Calculated properties

[DFT (LDA)] rhombohedral Mo3Nb2 in R-3m, at 6 GPa: volume = 15.4 Å³/atom